With PBE, we obtain for Pt$_2$CoNiGa$_3$Al$_3$ (Pm) a density of 8.690 g/cm³, a mean distance to the nearest neighbour of 2.480 Å, a lattice constant a of 5.109 Å, a lattice constant b of 4.140 Å, a lattice constant c of 7.208 Å and a β of the conventional cell of 90.05 °.
Calculations on GeSi$_5$ (P$\bar{1}$) with HSE06@PBE yield a theoretical widest gap near the Fermi level of 1.129 eV and a theoretical gap between filled and empty levels of 1.129 eV.
With rVV10, we obtain for a 2D sheet of CoPd$_5$I$_2$ (I4/mmm) (1 layer) a net magnetic moment of 0.51 μB/atom.
Calculations on the ordered TiSi$_{0.5}$Ge$_{0.5}$ (1 0 0) surface (Pmn2$_1$) (5.5 Å film) with r²SCAN yield a mean distance to the nearest neighbour of 2.488 Å, a distance between the film's outermost nuclei of 4.039 Å and a shortest distance between two atoms of 2.423 Å.
As measured, bulk HfO2 (amorphous) has a band gap of 5.7 eV (electron energy loss spectroscopy). With HSE06@PBE, we obtain for the hafnium dioxide (0 0 1) surface (Pbca) (10.1 Å film) a theoretical band gap of 5.04 eV.
With r²SCAN, we obtain for the (010) surface of Nb2O5 (Pmmn) (12.9 Å film) a mean distance to the nearest neighbour of 1.858 Å, a distance between the film's outermost nuclei of 11.01 Å and a shortest distance between two atoms of 1.775 Å.
Calculations on VNiSi (F$\bar{4}$3m) with PBEsol yield an elastic constant C11 of 268.9 GPa, an elastic constant C12 of 141.3 GPa and an elastic constant C44 of 92.66 GPa.
With PBEsol, we obtain for the MgZnHgTe$_3$ (1 0 0) surface (Imm2) (8.9 Å film) an electron affinity of 3.92 eV.
With MACE-MPA-0 (machine-learned potential), we obtain for Ag$_2$BiNbO$_6$ (R3) a formation energy of -1.31 eV/atom.
Calculations on wolframite-type scandium tantalate with PBE yield a mean distance from Ta to its 6 nearest neighbours of 2.020 Å.
Calculations on a neutral missing nitrogen atom ($\mathrm{v_{N}}$) (next to 2 Mo and 4 W) in ordered W$_{0.5}$Mo$_{0.5}$N (Pmm2) (32-atom cell, from the pure elements) with r²SCAN (remark: doubtful: it includes the strain energy of another functional's geometry) yield a formation energy of 0.20 eV.
With PBEsol, we obtain for a neutral aluminum-on-arsenic antisite defect ($\mathrm{Al_{As}}$) in Al$_3$PAs$_2$ (I$\bar{4}$m2) (30-atom cell, from the pure elements) (remark: doubtful: it includes the strain energy of another functional's geometry) a formation energy of 3.94 eV.
Calculations on the TaNbO$_5$ (0 1 0) surface (P2$_1$/m) (3.9 Å film) with PBE yield a theoretical band gap of 2.75 eV.
Calculations on Sc2TaNbO8 (Immm) with PBEsol yield a mean electron effective mass of 0.89 m_e.
Calculations on a substitutional manganese impurity at the nickel site ($\mathrm{Mn_{Ni}}$) (site 3 of 3) in Fe$_2$Co$_3$Ni$_3$ (Pmmm) (8.33% Mn) with PBE yield a density of states within about 0.4 eV of the Fermi level of 0.933 states/eV per atom, a spin polarisation near the Fermi level of -46.07 %, a net spin moment of the cell of 50.69 μB and a largest spin moment on one atom of 2.880 μB.
Calculations on a neutral missing cobalt atom ($\mathrm{v_{Co}}$) in CoBi (P6$_3$/mmc) (32-atom cell) with PBEsol yield a density of states within about 0.4 eV of the Fermi level of 0.970 states/eV per atom.
Experiment gives bulk Al2O3 (α (sapphire), R-3c) a band gap of 8.8 eV. Calculations on the aluminium oxide (11$\bar{2}$0) surface (R3m) (9.1 Å film) with HSE06@PBE yield a theoretical smallest direct gap of 5.229 eV.
With PBE, we obtain for GaAl$_2$InO$_6$ (Pm) (remark: doubtful: it includes the strain energy of another functional's geometry) a formation energy of -2.25 eV/atom.
Calculations on the orthorhombic lanthanum tantalate (0 1 0) surface (22.0 Å film) with PBEsol yield an ionization energy of 6.31 eV.
With LDA, we obtain for a substitutional tin impurity at the aluminum site ($\mathrm{Sn_{Al}}$) in ordered In$_{0.5}$Al$_{0.5}$N (P3m1) (1 in 9) a lattice constant a of 3.309 Å, a lattice constant c of 5.456 Å, a mean distance from the doped site to its 4 nearest neighbours of 2.120 Å and a change in volume per atom of 2.450 %.
Calculations on the (100) surface of Tl2PbSnTe4 (C2/m) (22.2 Å film) with LDA yield a density of states within about 0.2 eV of the Fermi level of 0.605 states/eV per atom.
Calculations on a sheet of In2SeS (P3m1) (1 layer) with LDA (remark: doubtful) yield an ionization energy of 6.62 eV.
Calculations on In$_5$AlAsNSb$_4$ (Pm) with PET-OMAD-S (machine-learned potential) yield a formation energy of 0.01 eV/atom.
Experiment gives WC (P-6m2) a mean surface energy of 2.8 J/m². With PBEsol, we obtain for the tungsten carbide (10$\bar{1}$0) surface (P6$_3$/mmc) (12.6 Å film) (remark: doubtful: it includes the strain energy of another functional's geometry) a surface energy of 2.92 J/m2.